Computed values

We ran r2SCAN on BaGd2O4 (space group Fd-3m) and found that its O-site field-gradient asymmetry parameter is 0.01, its magnitude of CQ(O) is 1.30 MHz and its highest O NQR frequency is 0.391 MHz.